Simulation summary

Crystal, System, Functional, Remark, Ga 2p XPS binding energy shift vs. the mean over Ga atoms in the defect-free film [eV]
glassy InGaZnO4, "Ga atom (neighbours O at 1.83, 1.83, 1.87 and 1.88 Å; nearest metal Ga at 2.96 Å; 2.4 Å from the defect) at interstitial H (charge +1; as a hydroxyl; nearest metals Ga at 2.4 Å, Zn at 2.5 Å, Zn at 2.7 Å, Zn at 2.8 Å and Ga at 3.0 Å)", LAK ΔSCF on r2SCAN geometries, "not checked against measurements; a learned potential made the glass; without the cell's charged background, about 0.2 eV higher per unit of positive charge", 0.51